Calculated properties

HSE gives the (100) surface of K2SnBr4 (potassium tin bromide) in #12 (6.2 Å thick) a theoretical E_gap of 3.51 eV.
GGA-PBEsol gives the Rh-Co compound Rh3Co7 in #38 a theoretical E_gap of 0.00 eV.
HSE gives the (100) surface of BaRuIrGe2 (barium ruthenium iridium germanide) in #119 (4.3 Å thick) a theoretical E_gap of 0.00 eV.
PBEsol+DMFT predicts that the (0001) surface of V-Au compound VAu3 in #194 (9.2 Å thick) (remark: not the ground state) has a theoretical E_gap of 0.00 eV.
HSE predicts that the (010) surface of PtSeTe in C2/m (4.0 Å film) has a theoretical E_gap of 0.00 eV.
r²SCAN predicts that a (100) film of WMo (about 8 Å thick) has a theoretical E_gap of 0.00 eV.
r²SCAN gives the (100) surface of Ni-Cu compound Ni3Cu in #44 (7.4 Å thick) a theoretical E_gap of 0.00 eV.
HSE gives Cd8O2Se5S in P1 a theoretical E_gap of 1.29 eV.
BEEF-vdW predicts that a (111)-oriented Mg6Si2N surface in #225 (4.9 Å thick) has a theoretical E_gap of 0.00 eV.
HSE12s predicts that the (001) surface of Ti3W in Cmcm (8.8 Å film) has a theoretical E_gap of 0.00 eV.
GGA-PBEsol gives sodium azide (NaN3) in #12 a theoretical E_gap of 3.90 eV.
WC predicts that SrYPt2P2 (strontium yttrium platinum phosphide) in #164 has a theoretical E_gap of 0.00 eV.